[a mean-field microkinetic model on optB88-vdW//rev-vdW-DF2 (worse than guessing on published processes)] thermal ALD of Al3Sc on Al/Sc-terminated Al3Sc(111) from ScI3, then Al(C2H5)3, doses: 10 Pa for 2 s then 100 Pa for 10 s, with 5 s purges (remark: this model missed its lab check; no growth of Al3Sc, with solid C favoured; that may be false, as this functional puts deposition too far uphill; a gap in growth may be false, as a full layer can jam in the model): net number of Al atoms deposited per unit area per cycle at 300 °C = 0.067 atoms/nm², net number of Sc atoms deposited per unit area per cycle at 300 °C = 0.00 atoms/nm²
[optB86b-vdW on r2SCAN geometries] ruthenium [P6_3/mmc], vacancy-mediated migration of molybdenum, substituting for Ru, as a complex with a vacant Ru site (remark: not checked against measurements): migration barrier in all three dimensions = 2.27 eV, highest saddle-point energy for solute jumps, relative to the most stable solute–vacancy pair = 1.56 eV, solute–vacancy binding energy (positive = attractive) = 0.02 eV
[r2SCAN+rVV10] low-density SiO2 glass, one CH4 molecule, energetically preferred site in one glass model, centered 3.45 Å from the nearest atom of the unperturbed network, closest approach H–O at 2.93 Å, guest at rest (remark: the glass is a bond-switching model): 7th highest harmonic eigenfrequency of the guest with the glass immobilised = 1310 cm⁻¹, 8th highest harmonic eigenfrequency of the guest with the glass immobilised = 1310 cm⁻¹, 9th highest harmonic eigenfrequency of the guest with the glass immobilised = 1300 cm⁻¹, 10th highest harmonic eigenfrequency of the guest with the glass immobilised = 140 cm⁻¹, 11th highest harmonic eigenfrequency of the guest with the glass immobilised = 90 cm⁻¹
[r2SCAN+rVV10] ruthenium cluster (n = 6) on a bare monoclinic-phase HfO2(-111) substrate, best structure from the search, no reaction with the substrate (remark: this method missed its lab check; the program warned about an electronic state): excess energy per atom relative to the bulk metal = 2.33 eV, average binding energy per atom of the supported cluster, free-atom reference (positive = bound) = 4.34 eV, fragmentation energy into adsorbed clusters of 4 and 2 atoms = 3.19 eV, fragmentation energy into adsorbed clusters of 3 and 3 atoms = 3.68 eV
[ωB97M-V//ωB97X-D3(BJ)] bimolecular gas-phase insertion step SiF2 + BCl3 → BCl2SiClF2: Eckart tunneling correction factor for the highest transition state at 100 °C = 1, Eckart tunneling correction factor for the highest transition state at 200 °C = 1, Eckart tunneling correction factor for the highest transition state at 300 °C = 1, Eckart tunneling correction factor for the highest transition state at 400 °C = 1
[r2SCAN+rVV10] threefold-coordinated O with a dangling bond (bonded to three Hf) near the a-HfO2/monolayer-MoS2 interface, 1.8 Å into the amorphous HfO2 from interface 1, total charge 0, reaction: O-H + H′2 → O-H′ + HH′ (remark: one path at one site in one model; only H's modes are counted; not checked against measurements): ZPE(TS) − ZPE(initial state), H isotope = 0.042 eV, ZPE(TS) − ZPE(initial state), D isotope = 0.030 eV, ΔZPE‡_rev (H) = 0.038 eV, change in reverse barrier height due to zero-point energy, D case = 0.027 eV, ΔE_ZPE (reaction, H) = 0.004 eV, ΔE_ZPE (reaction, D) = 0.003 eV
[harmonic transition-state theory on optB88-vdW//rev-vdW-DF2] H loss from adsorbed CH3CHC to give CH2CHC* and H* on β-Mo2N(001) with Mo/N termination (remark: the same calculation in rev-vdW-DF2 missed its lab check on barriers): log10(k_f/s⁻¹) at 200 °C = 5.4, log10(k_f/s⁻¹) at 300 °C = 6.7, log10(k_f/s⁻¹) at 400 °C = 7.6
[ωB97M-V//ωB97X-D3(BJ)] the gas-phase dissociation In(O)Me⁻ → InMe⁻ + O (remark: not checked against measurements): E_diss at 0 K = 3.98 eV
[RPBE//rev-vdW-DF2] reaction MoCl4* + SiH3* → MoCl3* + SiH3Cl* on Si-terminated hexagonal MoSi2(10-11) (remark: this method puts whole depositions too far uphill; the surface itself rearranges): ΔE_rxn (species adsorbed separately) = -0.28 eV
[r2SCAN+rVV10] a free-standing (100) film of 6 cation layers cut from polar orthorhombic (Pca21) ZrO2, polar axis c, 1×2 cell, bare (remark: not checked against measurements): surface energy σ (mean of both faces) = 1.8 J/m^2, energy difference E − E_m (m: bulk monoclinic P21/c phase) = 507.5 meV per cation, bulk energy difference ΔE, parent phase minus monoclinic (P21/c) phase = 34.8 meV per cation, absolute electrostatic potential energy difference between the vacuum regions on either side of the slab = 0.00 eV
[hybrid DFT (HSE06)] germanium, helium hopping between interstitial positions, path: the lowest for long-range travel, charge 0 (remark: the same calculation in r2SCAN missed its lab check): pressure derivative of the migration barrier, dE_m/dP = 2.6 Å3, dE_m/dε for in-plane biaxial strain, (001) plane (ε > 0 in tension) = -15 meV/%, lower limit over orientations of the slope of hopping barrier versus tensile strain, uniaxial loading along [110] = -24 meV/%, maximum strain derivative of the migration barrier over orientations, uniaxial stress along [110] (tensile strain positive) = 9 meV/%
[PBEsol ΔSCF on r2SCAN+rVV10 geometries] gaseous pyridine, C atom (bonded to H and 2 C; the higher in binding energy of 2 such), molecule in isolation: C 1s binding energy (referenced to the vacuum level, calibrated to one measured line) = 291.09 eV, C 1s BE shift from C with 4 bonded H neighbors in CH4 vapor = 0.25 eV
[DFT (PBEsol)] wurtzite AlN with Zn on 4.17% of the cation sites and Si on 4.17% of the cation sites, stress-free, one quasi-random Al44Zn2Si2N48 cell, single domain (remark: not checked against measurements): stress-form piezoelectric constant (e33) = 1.53 C/m², stress-form piezoelectric constant (e31) = -0.62 C/m², stress-form piezoelectric constant (e15) = -0.34 C/m², e31,f = -1.08 C/m²
[hybrid DFT (HSE06)] 4H-silicon carbide, nickel atom occupying a silicon lattice site (NiSi), 4H polytype, charge +1, spin 1/2, on the hexagonal site of Si, about Cs symmetry, nucleus: Si with 4 C at 1.87 to 1.90 Å, 3.13 Å from the atom with the most spin (remark: the isotropic part lacks core polarization): ²⁹Si A-tensor principal component of least magnitude = -13.1 MHz, intermediate-magnitude principal value of the ²⁹Si hyperfine tensor = -13.4 MHz, largest-magnitude principal value of the ²⁹Si hyperfine tensor = -19.0 MHz
[DFT (PBEsol)] polar orthorhombic (Pca2_1) HfO2, Al on 6.25% of cation sites, Ti on 3.12% of cation sites, compensating O vacancies on 1.56% of O sites, σ = 0, Hf29Al2TiO63 SQS (one configuration), monodomain, direction 1 = longest axis, direction 3 = +P defined from the fluorite structure (remark: not checked against measurements): d33,f with in-plane substrate clamping, along c = -3.65 pm/V
[RPBE on r2SCAN+rVV10 geometries] one Ru atom on free-standing monolayer 1H-MoTe2 with one Te vacancy in the upper face (remark: not checked against measurements; from below, a trap on the path costs more to leave): penetration barrier from above, relative to the landing site = 2.89 eV, through-sheet diffusion barrier from below, starting at the landing site = 0.14 eV
[harmonic transition-state theory on r2SCAN+rVV10//rev-vdW-DF2] *HCHO → *HCO + *H on Ir(111) predosed with fluorine to 13.6 atoms nm⁻², periodic surface cell of 1.03 square nanometres (remark: the same calculation in rev-vdW-DF2 missed its lab check on clean surfaces' barriers): log10(k_f/s⁻¹) at 200 °C = 7.0, log10(k_f/s⁻¹) at 300 °C = 7.9, log10(k_f/s⁻¹) at 400 °C = 8.5, 300 °C reverse rate constant per site at unit coverages, log10(k/s⁻¹) = 4.4
[HSE06 on r2SCAN+rVV10 geometries] wurtzite-type AlN with calcium substituted on 16.7% and titanium on 16.7% of the cation sites, (0001) growth plane, -2% biaxial strain, disorder represented by a single quasi-random Al32Ca8Ti8N48 supercell (remark: this method missed its lab check): calculated band gap (counting any defect levels) = 2.5 eV
[ωB97M-V//PBE0-D3(BJ)] the gas-phase reaction WPhCl5 → WCl5 + Ph (remark: not checked against measurements; spin-orbit coupling is treated only roughly): BDE_298 = 116.2 kJ/mol, reaction Gibbs free energy at 298 K and 1 bar = 63 kJ/mol, reaction Gibbs free energy at 500 K and 1 bar = 25 kJ/mol, reaction Gibbs free energy at 700 K and 1 bar = -13 kJ/mol
[PBEsol ΔSCF on r2SCAN+rVV10 geometries] clean amorphous InGaZnO4 surface, N atom (in C8H24N4Ta; bonded to 2 C and Ta; N-C 1.45 to 1.46 Å, N-Ta 2.00 Å; one of 2 alike) of the adsorbed product of the step Ta(NMe2)5 → Ta(NMe2)4* + NMe2*, at a coverage of 0.86/nm² (remark: its lab check passed, but had no case like this; one small patch, and a learned potential made the glass; the product may have lower forms): N 1s core-level binding energy (CLBE, from the surface's pre-adsorption vacuum level, aligned to one measured peak) = 404.03 eV
[PBE0-D3(BJ)//ωB97X-D3(BJ)] gas-phase dissociative ionization e⁻ + RuCp(allyl)(CO) → Ru(allyl)(CO)⁺ + Cp + 2 e⁻ (remark: not checked against measurements): thermodynamic threshold energy at 0 K = 11.21 eV
[hybrid DFT (HSE06)] interstitial O2 in an amorphous In–Ga–Zn oxide with atomic ratio In:Ga:Zn = 4:1:1, at a void-edge site hosting molecular O2 (S = 1) at q = 0, neither O coordinated to a metal (remark: a learned potential made the glass; not checked against measurements, and a related check on crystals missed; one site in one model): (0/2−) charge transition level below the CBM = 0.19 eV, (0/−) charge transition level below the CBM = 0.55 eV, (−/2−) charge transition level below the CBM = -0.18 eV
[HSE06 at r2SCAN's lattice] wurtzite AlN [P63mc], vacancy of N next to interstitial H, charge 0, Cs symmetry, local vibrational mode: the highest of 3, an asymmetric Al-H-Al stretch (remark: rough, as the stretch pulls hard on its neighbours): harmonic wavenumber ν̃ = 2179 cm⁻¹
[r2SCAN ΔSCF] a-InGaZnO (In:Ga:Zn = 5:1:3), O atom (neighbours Zn at 1.97 Å (which has 4 O), Zn at 2.03 Å (4 O), In at 2.14 Å (5 O), In at 2.19 Å (5 O)), no defects, quench #3 (remark: not checked against measurements; a learned potential made the glass): O 1s BE shift vs. mean O BE of the defect-free film = 0.09 eV
[rev-vdW-DF2] surface reaction of acac ligands with adsorbed CH3CH2OH to adsorbed Hacac and CH3CH2O on Co(0001), Hacac: acetylacetone (enol), acac: acetylacetonate (remark: this method missed its lab check): E_TS − E_IS, with the reactants adsorbed separately as the initial state = 0.20 eV
[DFT (r2SCAN)] F-43m SiGe containing 8.7×10²⁰ cm⁻³ of Al_Si defects (3.7% of Si sites), ordered alloy, neutral dopants in a periodic supercell, undoped r2SCAN lattice parameters, without SOC (remark: not checked against measurements): rms hole–defect scattering matrix element of the dopant multiplied by supercell volume Ω, for q = 0.65 Å⁻¹ at 0.43 eV from the valence band maximum = 45 eV Å³
[HSE06 on r2SCAN geometries (VASP)] gallium arsenide [F-43m], V_As at the coherent (111) twin interface, rotation twin, q = +1 (remark: not checked against measurements; uncertain by about 0.005 eV from the potential step across the fault): dopant segregation energy at the site closest to the fault plane, taken from the side of the polar fault with the lower dopant energy, negative values meaning segregation is favored = -0.039 eV, dopant segregation energy at the most favorable site near the fault, taken from the side of the polar fault with the lower dopant energy, negative values meaning segregation is favored = -0.045 eV
[transition-state theory on r2SCAN+rVV10] clean (110) facet of W, reaction [C5H14NSi]* + Hf(MeCp)2Me(OMe) → Me* + [C5H14NSi]Hf(MeCp)2(OMe)* (Hf(MeCp)2Me(OMe) = methoxo(methyl)bis(methylcyclopentadienyl)hafnium) at a full inhibitor layer of (dimethylamino)trimethylsilane (bound by SiMe3(NMe2) → SiC5H14N* + ½ H2; 2.0 per nm²), A = 1.48 nm², P = 10 Pa (remark: not checked against measurements; from a constrained structure, not a true saddle; with estimated vibrations): log₁₀ of the Arrhenius prefactor for the surface reaction starting from the adsorbed state, in s⁻¹, at 250 °C = 9.7, common logarithm of the forward reaction rate coefficient (per second, from the adsorbed state) at 250 °C = -8.5
[scalar-relativistic CCSD(T)] free pair of neutral indium and thallium atoms, zero of energy at infinitely separated atoms, lowest electronic state obtained (remark: not checked against measurements; lacks spin-orbit coupling, which matters here): interaction energy at a separation of 1.2 Å = 145.9 eV, interaction energy at a separation of 1.3 Å = 94.66 eV, interaction energy at a separation of 1.4 Å = 61.34 eV, interaction energy at a separation of 1.5 Å = 39.83 eV, interaction energy at a separation of 1.6 Å = 25.85 eV, interaction energy at a separation of 1.8 Å = 10.65 eV
[r2SCAN+rVV10] one Ni atom on free-standing graphene with a divacancy whose 4 rim atoms are replaced by O, where it lands: Bader charge of Ni = 0.81 e, shortest Ni–O distance d_min = 1.93 angstrom
[DFT (PBEsol)] cubic diamond (carbon), interstitial zinc atom (Zn_i), -1 charge state with 1 unpaired e⁻ (remark: from a small supercell, whose images affect the defect strongly): 4th shortest Zn–C interatomic distance = 1.79 angstrom, k_stretch(Zn–C) for the 4th nearest C = 21.6 eV/Å², 5th shortest Zn–C interatomic distance = 1.89 angstrom, k_stretch(Zn–C) for the 5th nearest C = 11.9 eV/Å²
[B2GP-PLYP-D3(BJ)//ωB97X-D3(BJ)] dissociative electron attachment to gas-phase AsFBr yielding Br⁻ and AsF (remark: not checked against measurements): thermodynamic threshold energy at 0 K = -0.54 eV